MgSc2ZrN4 (I-42m, No. 121)
functional: MACE-MPA-0 (machine-learned potential)
remark: without LO-TO splitting
highest optical phonon frequency at Γ: 632 1/cm